Simulation summary

Within HSE06 ΔSCF on r²SCAN+rVV10 geometries, a surface Si atom (bonded to 3 N, and to N of the adsorbate; 0.3 Å below the adsorbate-free surface's top heavy atom; one of 3 alike) beside intact adsorbed W(NtBu)2(NMe2)2 on clean β-Si3N4(0001) slab (coverage 0.67 × 10¹⁴ cm⁻²) (remark: its lab check passed, but had no case like this; the surface is metastable, as it has a lower form; partly dissociated, with a bond stretched by over 18%) is found to have a core-level Si 2p3/2 binding energy (from the vacuum level of the adsorbate-free surface, calibrated to one measured line) of 106.99 eV and a core-level Si 2p3/2 binding-energy shift (relative to the substrate's own line) of 0.18 eV. Within HSE06 ΔSCF on r²SCAN+rVV10 geometries, a surface Si atom (bonded to 3 C, and to Br of the adsorbate; level with the adsorbate-free surface's top heavy atom) beside reacted HBr (split into Br (on Si) and H (on C)) on non-passivated (11-20) surface of 4H-SiC (coverage 0.93 × 10¹⁴ cm⁻²) (remark: its lab check passed, but had no case like this; other products may be lower) is found to have a core-level Si 2p3/2 binding energy (from the vacuum level of the adsorbate-free surface, calibrated to one measured line) of 105.59 eV and a core-level Si 2p3/2 binding-energy shift (relative to the substrate's own line) of 0.03 eV. Within HSE06 ΔSCF on r²SCAN+rVV10 geometries, a Si atom (in C3H9Si; bonded to 3 C, and to O of the surface) of reacted SiHMe3 (split into C3H9Si (on Hf and O) and H (on Hf)) on bare monoclinic HfO2(001) (coverage 0.95 per nm²) (remark: its lab check passed, but had no case like this; the surface is metastable, as it has a lower form; other products may be lower) is found to have a core-level Si 2p3/2 binding energy (from the vacuum level of the adsorbate-free surface, calibrated to one measured line) of 106.60 eV. A Si atom (in ClH2Si; bonded to 2 H and Cl, and to 4 Cu of the surface) of the adsorbed product of the step SiH2Cl2 → SiH2Cl* + Cl* on bare Cu(100) slab (coverage 0.99 × 10¹⁴ cm⁻²) was studied in PBEsol ΔSCF on r²SCAN+rVV10 geometries (remark: its lab check passed, but had no case like this; the product may have lower forms), where its core-level Si 2p3/2 binding energy (from the Fermi level, calibrated to one measured line) equals 100.54 eV.